Calculated properties

compound  symmetry  case  theory  remark  result
cubic SiC (carborundum)  F-43m  F interstitial at the Si-core 30° Shockley partial dislocation, Burgers vector 1/6⟨112⟩, line along ⟨110⟩, glide plane (111), core structure: glide set, with its core atoms paired along the line, one defect per 12.3 Å of line  HSE06 on r2SCAN geometries  the same calculation in r2SCAN missed its lab check in Si  segregation energy to the dislocation with EF at VBM + 0.77 eV, sign chosen so that positive means attraction 3.60 eV; segregation energy to the dislocation with EF at VBM + 2.23 eV, sign chosen so that positive means attraction 1.44 eV
cubic Si (elemental silicon)  Fd-3m  Ag dopant on the Si lattice site at the Shockley partial with 30° between its line and Burgers vector, Burgers vector 1/6⟨112⟩, line along ⟨110⟩, glide plane (111), core structure: glide set, with its core atoms paired along the line, one defect per 15.4 Å of line  dielectric-dependent r2SCAN hybrid on r2SCAN geometries  the same calculation in r2SCAN missed its lab check  defect–dislocation binding energy at midgap EF, q = -1 at the core and q = 0 in the bulk, positive for attraction 1.37 eV